According to LAK on r2SCAN geometries, an O atom (bonded to 3 Zn; 3.95 Å from the defect) at an O vacancy (charge +2; the missing O was bonded to 1 Ga and 2 Zn; nearest metals Zn at 2.4 Å, Ga at 2.4 Å, Zn at 3.0 Å, Zn at 3.2 Å and Zn at 3.5 Å) in gallium zinc oxide (amorphous, 1 Ga per 2 Zn) (remark: such values missed their lab check; a learned potential made the glass) has a ¹⁷O C_Q of 3.94 MHz.
According to LAK on r2SCAN geometries, an O atom (bonded to 2 Ga and 2 Zn; 2.94 Å from the defect) at an O vacancy holding one H (charge +1; as H on metal; the missing O was bonded to 1 Ga and 2 Zn; nearest metals Zn at 1.7 Å, Zn at 2.0 Å, Ga at 2.9 Å, Ga at 3.0 Å and Ga at 3.4 Å) in gallium zinc oxide (amorphous, 1 Ga per 1 Zn) (remark: such values missed their lab check; a learned potential made the glass) has a ¹⁷O C_Q of 3.15 MHz.
According to LAK on r2SCAN geometries, an O atom (bonded to 3 In; to 4 In without the defect; 3.04 Å from the defect) at interstitial H (charge -1; as a hydroxyl; nearest metals In at 2.6 Å, In at 2.7 Å, In at 2.7 Å, In at 2.7 Å and In at 2.9 Å) in am-In2O3 (remark: such values missed their lab check; a learned potential made the glass; it may ionize in a larger cell; metals trap two of the electrons, and in HSE06 such forms are almost never as stable as charge +1) has a ¹⁷O C_Q of 4.54 MHz.
At the LAK on r2SCAN geometries level, an O atom (bonded to 3 In and 1 Ga; 2.84 Å from the defect) at an O vacancy holding two H (charge +2; as one H on metal and a hydroxyl; the missing O was bonded to 4 In; nearest metals In at 2.1 Å, In at 2.5 Å, In at 2.6 Å, In at 3.1 Å and In at 3.7 Å) in amorphous indium gallium zinc oxide with an atomic ratio of In:Ga:Zn = 3:1:1 (remark: such values missed their lab check; a learned potential made the glass; the sign means little, as η is near 1) shows a ¹⁷O C_Q of -3.21 MHz.
According to HSE06 on r2SCAN geometries, an O atom (bonded to 1 In and 3 Ga at 1.85 to 2.24 Å) in amorphous indium gallium zinc oxide with an atomic ratio of In:Ga:Zn = 1:4:1 (defect-free, quenched sample 8) (remark: such values missed their lab check; a learned potential made the glass) has a ¹⁷O C_Q of 1.96 MHz.
At the HSE06 on r2SCAN geometries level, an O atom (bonded to 2 In and 1 Ga; 2.99 Å from the defect) at interstitial H (charge -1; as a hydroxyl; nearest metals In at 2.8 Å, In at 2.8 Å, In at 3.0 Å, In at 3.0 Å and In at 3.2 Å) in indium gallium oxide (amorphous, 2 In per 1 Ga) (remark: such values missed their lab check; a learned potential made the glass; metals trap two of the electrons, and in HSE06 such forms are almost never as stable as charge +1; includes a lasting rearrangement of the glass) shows a ¹⁷O C_Q of 6.30 MHz.
At the r²SCAN level, an O atom (bonded to 2 In and 2 Zn; 3.59 Å from the defect) at an O vacancy (charge +2; the missing O was bonded to 2 In and 1 Zn; nearest metals In at 2.1 Å, Zn at 2.4 Å, In at 3.0 Å, Zn at 3.0 Å and In at 3.2 Å) in indium zinc oxide (amorphous, 2 In per 1 Zn) (remark: such values missed their lab check; a learned potential made the glass; includes a lasting rearrangement of the glass) shows a ¹⁷O C_Q of 2.19 MHz and a quadrupole asymmetry parameter η of 0.18.
At the r²SCAN level, an O atom (bonded to 1 In and 2 Ga at 1.85 to 2.11 Å) in indium gallium oxide (amorphous, 1 In per 2 Ga) (defect-free, quenched sample 4) (remark: such values missed their lab check; a learned potential made the glass) shows a ¹⁷O C_Q of 5.38 MHz and a quadrupole asymmetry parameter η of 0.16.
At the HSE06 on r2SCAN geometries level, an O atom (bonded to 2 In and 1 Ga; 3.18 Å from the defect) at an O vacancy (charge 0; the missing O was bonded to 1 In, 1 Ga and 1 Zn; nearest metals Zn at 2.1 Å, In at 2.3 Å, Ga at 2.5 Å, Ga at 2.6 Å and Zn at 3.2 Å) in amorphous In-Ga-Zn oxide (In:Ga:Zn = 3:2:1) (remark: such values missed their lab check; a learned potential made the glass) shows a ¹⁷O C_Q of -4.24 MHz.
At the HSE06 on r2SCAN geometries level, an O atom (bonded to 4 Zn; 3.46 Å from the defect) at an O vacancy (charge 0; the missing O was bonded to 2 In and 1 Zn; nearest metals In at 1.6 Å, Zn at 1.6 Å, In at 2.1 Å, Zn at 2.9 Å and Zn at 3.2 Å) in amorphous In-Zn oxide (In:Zn = 1:2) (remark: such values missed their lab check; a learned potential made the glass) shows a ¹⁷O C_Q of 2.10 MHz.
According to LAK on r2SCAN geometries, an O atom (bonded to 1 In and 2 Ga; 2.75 Å from the defect) at an O vacancy with one H 2.8 Å away (charge -1; as H on metal; the missing O was bonded to 3 Ga; the metals nearest to the vacant site are Ga at 1.5 Å, Ga at 1.7 Å, Ga at 2.2 Å, Ga at 3.2 Å and Ga at 3.3 Å) in indium gallium oxide (amorphous, 1 In per 5 Ga) (remark: such values missed their lab check; a learned potential made the glass; metals trap two of the electrons, and in HSE06 such forms are almost never as stable as charge +1) has a ¹⁷O C_Q of -4.08 MHz.
At the r²SCAN level, an O atom (bonded to 1 In and 2 Ga; 3.33 Å from the defect) at an O vacancy with one H 2.7 Å away (charge -1; as H on metal; the missing O was bonded to 2 In and 1 Zn; the metals nearest to the vacant site are Zn at 1.7 Å, In at 1.7 Å, In at 2.3 Å, Zn at 3.2 Å and In at 3.3 Å) in amorphous InGaZnO4 of low density (5.53 g/cm³) (remark: such values missed their lab check; a learned potential made the glass; metals trap two of the electrons, and in HSE06 such forms are almost never as stable as charge +1) shows a ¹⁷O C_Q of 5.53 MHz and a quadrupole asymmetry parameter η of 0.43.
At the LAK on r2SCAN geometries level, an O atom (bonded to 3 Ga; 2.48 Å from the defect) at interstitial H (charge -1; as H on metal; nearest metals Zn at 1.6 Å, Ga at 1.8 Å, Ga at 2.7 Å, Ga at 2.8 Å and Ga at 2.8 Å) in gallium zinc oxide (amorphous, 5 Ga per 1 Zn) (remark: such values missed their lab check; a learned potential made the glass; usually not the lowest form at this charge) shows a ¹⁷O C_Q of 6.24 MHz.
According to HSE06 on r2SCAN geometries, an O atom (bonded to 4 In; 3.76 Å from the defect) at an O vacancy (charge 0; the missing O was bonded to 3 In; nearest metals In at 1.7 Å, In at 2.1 Å, In at 2.5 Å, In at 3.1 Å and In at 3.1 Å) in amorphous indium gallium zinc oxide with an atomic ratio of In:Ga:Zn = 4:1:1 (remark: such values missed their lab check; a learned potential made the glass; it may ionize in a larger cell) has a ¹⁷O C_Q of -2.83 MHz.
According to r²SCAN, an O atom (bonded to 3 In and 1 Ga; to 3 In without the defect; 3.03 Å from the defect) at an O vacancy holding one H (charge +1; as H on metal; the missing O was bonded to 3 In and 1 Ga; nearest metals In at 2.5 Å, In at 2.5 Å, In at 2.7 Å, Ga at 2.7 Å and In at 3.0 Å) in amorphous In-Ga oxide (In:Ga = 1:1) (remark: such values missed their lab check; a learned potential made the glass; includes a lasting rearrangement of the glass) has a ¹⁷O C_Q of 3.23 MHz and a quadrupole asymmetry parameter η of 0.42.
At the HSE06 on r2SCAN geometries level, an O atom (bonded to 4 In; 3.90 Å from the defect) at interstitial H (charge -1; as a hydroxyl; nearest metals In at 2.7 Å, In at 2.7 Å, In at 2.9 Å, In at 3.3 Å and In at 3.3 Å) in indium zinc oxide (amorphous, 5 In per 1 Zn) (remark: such values missed their lab check; a learned potential made the glass; metals trap two of the electrons, and in HSE06 such forms are almost never as stable as charge +1; includes a lasting rearrangement of the glass) shows a ¹⁷O C_Q of 2.22 MHz.
According to HSE06 on r2SCAN geometries, an O atom (bonded to 4 Zn; 3.81 Å from the defect) at interstitial H (charge -1; as a hydroxyl; nearest metals Ga at 2.4 Å, Zn at 2.4 Å, Zn at 2.8 Å, Zn at 3.0 Å and Zn at 3.1 Å) in gallium zinc oxide (amorphous, 1 Ga per 5 Zn) (remark: such values missed their lab check; a learned potential made the glass; metals trap two of the electrons, and in HSE06 such forms are almost never as stable as charge +1; includes a lasting rearrangement of the glass; the sign means little, as η is near 1) has a ¹⁷O C_Q of 2.43 MHz.
At the LAK on r2SCAN geometries level, an O atom (neighbours In at 2.13 Å (which has 5 O), In at 2.17 Å (6 O), In at 2.33 Å (4 O), In at 2.33 Å (6 O); 2.11 Å from the defect) at an O vacancy holding one H (charge -1; as H on metal; the missing O was bonded to 3 In and 1 Ga; nearest metals In at 1.9 Å, In at 2.0 Å, Ga at 2.1 Å, In at 2.7 Å and Ga at 3.7 Å) in amorphous In-Ga oxide (In:Ga = 3:1) (remark: such values missed their lab check; a learned potential made the glass; it may ionize in a larger cell; metals trap two of the electrons, and in HSE06 such forms are almost never as stable as charge +1; the sign means little, as η is near 1) shows a ¹⁷O C_Q of 1.59 MHz and a quadrupole asymmetry parameter η of 0.89.
According to r²SCAN, an O atom (bonded to 2 Ga and 1 Zn; 2.76 Å from the defect) at an O vacancy holding one H (charge +1; as H on metal; the missing O was bonded to 2 Ga and 1 Zn; nearest metals Ga at 1.6 Å, Zn at 2.6 Å, Ga at 2.7 Å, Ga at 2.9 Å and Ga at 3.1 Å) in amorphous indium gallium zinc oxide with an atomic ratio of In:Ga:Zn = 1:2:1 (remark: such values missed their lab check; a learned potential made the glass) has a ¹⁷O C_Q of 5.72 MHz and a quadrupole asymmetry parameter η of 0.30.
At the r²SCAN level, an O atom (bonded to 2 Ga and 1 Zn; 2.48 Å from the defect) at an O vacancy holding two H (charge +2; as one H on metal and a hydroxyl; the missing O was bonded to 2 Ga and 1 Zn; nearest metals Ga at 1.7 Å, Zn at 2.0 Å, Ga at 2.5 Å, Zn at 2.9 Å and Ga at 3.1 Å) in gallium zinc oxide (amorphous, 2 Ga per 1 Zn) (remark: such values missed their lab check; a learned potential made the glass; includes a lasting rearrangement of the glass) shows a ¹⁷O C_Q of 5.54 MHz and a quadrupole asymmetry parameter η of 0.15.
At the LAK on r2SCAN geometries level, an O atom (bonded to 2 In and 2 Zn; 2.77 Å from the defect) at an O vacancy holding one H (charge -1; as H on metal; the missing O was bonded to 3 In and 1 Zn; nearest metals In at 2.1 Å, Zn at 2.3 Å, In at 2.4 Å, In at 2.4 Å and In at 3.1 Å) in amorphous indium gallium zinc oxide with an atomic ratio of In:Ga:Zn = 1:3:6 (remark: such values missed their lab check; a learned potential made the glass; it may ionize in a larger cell; metals trap two of the electrons, and in HSE06 such forms are almost never as stable as charge +1) shows a ¹⁷O C_Q of 2.46 MHz.
According to LAK on r2SCAN geometries, an O atom (bonded to 2 In and 2 Zn; 3.08 Å from the defect) at an O vacancy holding one H (charge -1; as H on metal; the missing O was bonded to 2 In and 2 Zn; nearest metals Zn at 1.5 Å, In at 1.7 Å, Zn at 2.1 Å, In at 2.5 Å and In at 3.5 Å) in amorphous indium gallium zinc oxide with an atomic ratio of In:Ga:Zn = 2:1:3 (remark: such values missed their lab check; a learned potential made the glass; it may ionize in a larger cell; metals trap two of the electrons, and in HSE06 such forms are almost never as stable as charge +1; the sign means little, as η is near 1) has a ¹⁷O C_Q of 2.17 MHz.
At the HSE06 on r2SCAN geometries level, an O atom (bonded to 3 In and 1 Ga; 3.16 Å from the defect) at an O vacancy holding two H (charge 0; as two H on metals; the missing O was bonded to 3 In; nearest metals In at 1.9 Å, In at 2.1 Å, In at 2.3 Å, In at 3.1 Å and Ga at 3.4 Å) in amorphous indium gallium zinc oxide with an atomic ratio of In:Ga:Zn = 2:1:1 (remark: such values missed their lab check; a learned potential made the glass) shows a ¹⁷O C_Q of -2.39 MHz.
According to LAK on r2SCAN geometries, an O atom (bonded to 3 Ga; 3.50 Å from the defect) at interstitial H (charge +1; as a hydroxyl; nearest metals Ga at 2.3 Å, Ga at 2.4 Å, Ga at 2.4 Å, Ga at 2.5 Å and Ga at 2.9 Å) in am-Ga2O3 (remark: such values missed their lab check; a learned potential made the glass) has a ¹⁷O C_Q of 5.96 MHz.
At the HSE06 on r2SCAN geometries level, an O atom (bonded to 2 In and 2 Zn; 3.89 Å from the defect) at an O vacancy holding two H (charge +2; as one H on metal and a hydroxyl; the missing O was bonded to 3 In and 1 Zn; nearest metals Zn at 1.7 Å, In at 2.0 Å, In at 2.6 Å, In at 3.0 Å and In at 3.6 Å) in indium zinc oxide (amorphous, 1 In per 3 Zn) (remark: such values missed their lab check; a learned potential made the glass) shows a ¹⁷O C_Q of 1.99 MHz.
At the LAK on r2SCAN geometries level, an O atom (bonded to 3 In; to 3 In and 1 Ga without the defect; 3.56 Å from the defect) at interstitial H (charge -1; as a hydroxyl; nearest metals In at 2.3 Å, Zn at 2.5 Å, In at 2.5 Å, In at 2.7 Å and Zn at 3.0 Å) in amorphous indium gallium zinc oxide with an atomic ratio of In:Ga:Zn = 5:1:3 (remark: such values missed their lab check; a learned potential made the glass; metals trap two of the electrons, and in HSE06 such forms are almost never as stable as charge +1; includes a lasting rearrangement of the glass) shows a ¹⁷O C_Q of 4.00 MHz.
At the HSE06 on r2SCAN geometries level, an O atom (bonded to 3 In; 2.85 Å from the defect) at an O vacancy holding one H (charge -1; as H on metal; the missing O was bonded to 3 In and 1 Ga; nearest metals Ga at 1.8 Å, In at 2.2 Å, In at 2.4 Å, In at 2.5 Å and Ga at 3.4 Å) in amorphous indium gallium zinc oxide with an atomic ratio of In:Ga:Zn = 2:1:2 (remark: such values missed their lab check; a learned potential made the glass; it may ionize in a larger cell; metals trap two of the electrons, and in HSE06 such forms are almost never as stable as charge +1; the sign means little, as η is near 1) shows a ¹⁷O C_Q of 2.23 MHz.
At the r²SCAN level, an O atom (bonded to 1 In, 1 Ga and 1 Zn at 1.81 to 2.10 Å) in amorphous In-Ga-Zn oxide (In:Ga:Zn = 2:3:1) (defect-free, quenched sample 3) (remark: such values missed their lab check; a learned potential made the glass) shows a ¹⁷O C_Q of 6.15 MHz and a quadrupole asymmetry parameter η of 0.56.
At the r²SCAN level, an O atom (bonded to 4 In at 2.13 to 2.38 Å) in amorphous In-Ga-Zn oxide (In:Ga:Zn = 5:1:6) (defect-free, quenched sample 6) (remark: such values missed their lab check; a learned potential made the glass) shows a ¹⁷O C_Q of -2.36 MHz and a quadrupole asymmetry parameter η of 0.17.